{"formula": "Wulff shape of zinc blende (F-43m) GaN", "case": "bare, built from the faces (110)", "xc": "r2SCAN+rVV10", "remark": "not checked against measurements", "(110) facet area fraction [%]": 100}